DFT results

We ran r2SCAN with HSE06 band edges on Br on Se's site in RuPSe in P21/c (in the growth that favours it most) and found that its E_form (E_F at midgap) is 1.81 eV.
We ran r²SCAN on the (001) face of Rb2Pb4O7 in P-1 (top layer Pb, then Pb and O) and found that its computed E_gap at the surface is 0.65 eV.
We ran r2SCAN+U on the (111) surface of Nd2CoMnO6 in P21/c (ending in O over 3 O) and found that its outward shift δz of outer O atoms with respect to mid-slab is -0.31 angstrom.
When the (111) surface of SrFeTeO6 in C2 (ending in 0.5 O (out of 2 O) over 2 O and Fe and, on the other side, ending in 1.5 O (out of 2 O) over Te) is calculated with r²SCAN, the mean surface energy γ is 0.85 J/m² and the mean surface stress (f_xx + f_yy)/2 (tension positive) is 0.7 N/m.
We ran r²SCAN on a neutral v_Ti center in ordered TiGe0.75Si0.25 in P21/m (2e (0.37, 0.25, 0.09), Ti-rich environment) and found that its energy of formation is 2.4 eV.
When a v_S center in Cu2SiS3 in Cmc21 (Wyckoff 8b, (x, y, z) = (0.16, 0.18, 0.38)) is calculated with r2SCAN with HSE06 band edges (remark: further charges may be stable), the (−/0) defect level above the top of the valence band is 1.64 eV, the (−/0) defect level below the bottom of the conduction band is 0.75 eV, the (2−/−) defect level above the top of the valence band is 1.75 eV and the (2−/−) defect level below the bottom of the conduction band is 0.64 eV.
We ran r2SCAN+rVV10 on La3As2 in R-3m and found that its E_exfol is 79.8 meV Å⁻², its energy cost per atom of exfoliating a layer is 257 meV atom⁻¹, its monolayer DOS at E_F is 0.92 per eV per atom, its monolayer work function is 3.19 eV and its layer thickness between outermost atomic planes is 6.89 angstrom.
When Ce on Tb's site in Tb3WO6(BO3) in P63 is calculated with r2SCAN with HSE06 band edges (remark: further charges may be stable), the emission FWHM at 300 K for hole capture in charge state 0 is 0.57 eV.